formula  case  functional  remark  result
2×1-reconstructed (100) face of germanium with each row consisting of identically oriented OH–Ge–Ge–H dimers  band of the antisymmetric C-H stretch of CH3 bonded to Si (6 modes per cell) at the reacting site after the step O-H* + SiMe3(NMe2) → O-SiMe3* + HNMe2, in-plane cell area of 1.3 nm²  r2SCAN+rVV10  the product may have lower forms  avg. bond length (stretching bonds) 1.094 Å; Cartesian interatomic force constant along the bond 30.0 eV/Å²
β-Si3N4(0001) covered with NH2 (6.0 nm⁻²) and NH (6.0 nm⁻²)  band of the Si-N stretch of NH2 bonded to Si (mixed with the motion of the slab's own bonds; 2 modes per cell) at the reacting site before the step N-H* + Hf(MeCp)2Me(OMe) → N-Hf(MeCp)2(OMe)* + CH4, in-plane cell area of 1.5 nm²  rev-vdW-DF2  -  avg. bond length (stretching bonds) 1.741 Å
otherwise H-covered Si(110)  band of the symmetric Si-H stretch of SiH3 bonded to Si (one mode per cell) at the reacting site after the step SiH3Cl(g) → SiH3* + Cl* (at two bonded surface atoms (bare Si and bare Si)), 1.3 nm² cell  r2SCAN+rVV10  the product may have lower forms  avg. bond length (stretching bonds) 1.486 Å; Cartesian interatomic force constant along the bond 16.5 eV/Å²
(101) surface of α-cristobalite SiO2 with 4.9 Q³ silanols/nm²  band of the Si-O stretch of O bonded to Hf and Si (one mode per cell) at the reacting site after the step O-H* + Hf(OMe)4 → O-Hf(OMe)3* + MeOH, in-plane cell area of 1.6 nm²  rev-vdW-DF2  the product may have lower forms  avg. bond length (stretching bonds) 1.615 Å
bare Ru(0001)  band of the Ru-N stretch of NH2 bonded to N and Ru (mixed with the skeletal bend at NH bonded to N and two Ru; one mode per cell) at the reacting site after the step N2H4 → NHNH2* + H* (N2H4 dissociates at a bond to H), 1.0 nm² cell  DFT (PBEsol)  the product may have lower forms  avg. bond length (stretching bonds) 2.146 Å
clean Si0.75Ge0.25(001)-2×1  band of the antisymmetric Si-H stretch of SiH3 bonded to Si (one mode per cell) at the reacting site after the step SiH4(g) → SiH3* + H* (at the two atoms of one dimer (bare Si and bare Si)), in-plane cell area of 2.4 nm²  DFT (PBEsol)  the product may have lower forms  avg. bond length (stretching bonds) 1.499 Å
bare molybdenum (110) substrate  band of the symmetric Mo-N stretch of NH2 bonded to two Mo (mixed with the skeletal bend at Mo bonded to 10 Mo and N; one mode per cell) at the reacting site after the step NH3 → NH2* + H* (NH3 dissociates at a bond to H), in-plane cell area of 1.1 nm²  rev-vdW-DF2  the product may have lower forms  avg. bond length (stretching bonds) 2.172 Å
Cl-terminated Si0.5Ge0.5(100)-(2×1) (one Cl per dimer atom)  band of the Ge-Cl stretch of Cl bonded to Ge (4 modes per cell), in-plane cell area of 1.2 nm²  r2SCAN+rVV10  one random arrangement of the alloy  avg. bond length (stretching bonds) 2.165 Å; Cartesian interatomic force constant along the bond 12.8 eV/Å²
bare Cu(111)  band of the N-H stretch of NH bonded to C and two Cu (one mode per cell) at the reacting site after the step aniline → NHPh* + H* (aniline dissociates at a bond to H), 0.9 nm² cell  DFT (PBEsol)  the product may have lower forms  avg. bond length (stretching bonds) 1.026 Å
hydroxylated monoclinic HfO2(-111), with 2.3 terminal OH and 2.3 bridging OH per nm²  band of the Hf-O stretch of OH bonded to Hf (mixed with the torsion of OH bonded to Hf; one mode per cell) at the reacting site before the step OH* + EtSH → SEt* + H2O, 1.3 nm² cell  DFT (PBEsol)  -  avg. bond length (stretching bonds) 2.049 Å
hydroxylated MgO(111), with 13.1 bridging OH per nm²  band of the O-H stretch of weakly hydrogen-bonded OH bonded to three Mg (one mode per cell) at the reacting site after the step O-H* + MoO2Cl2 → O-MoO2Cl* + HCl, in-plane cell area of 0.9 nm²  DFT (PBEsol)  the product may have lower forms  avg. bond length (stretching bonds) 0.974 Å
hydroxyl-covered (0001) face of alpha-Al2O3 with 15.3 bridged OH groups/nm²  band of the antisymmetric Mo-F stretch of F bonded to Mo (mixed with the Mo-O stretch of OH bonded to Mo; bend of OH bonded to two Al; the higher in wavenumber of 2 such; one mode per cell) at the reacting site after the step O-MoF5* + H2O → O-MoF4(OH)* + HF (earlier: MoF6 binds at O-H and loses F as HF), in-plane cell area of 1.4 nm²  rev-vdW-DF2  the product may have lower forms  avg. bond length (stretching bonds) 1.886 Å